Computed values

Crystal, Symmetry, System, Method, Result
hexagonal Cu1 In3 La3 Pd2, P-62m, "(10-10) surface, 19.7-Å-thick slab", r²SCAN, surface formation energy 1.14 J/m^2
rhombohedral In1 Pb1 Rh3 S2, R-3m, "neutral S monovacancy (V(S)), vs. pure elements, 28 atoms/cell", r²SCAN, formation enthalpy 2.78 eV